Crystal  Symmetry  Method  Result
monoclinic KCoSnO4  P2/c  r2SCAN+U  formation enthalpy -1.68 eV per atom
orthorhombic Mn3AsS2  Immm  r2SCAN meta-GGA  net magnetization 0.00 μB/atom
monoclinic CdZnCl4  P2/m  HSE06+D3  net magnetization 0.00 μB/atom
tetragonal LaSbTe  P4/nmm  r2SCAN meta-GGA  G-modulus 29 GPa; Young's modulus 75 GPa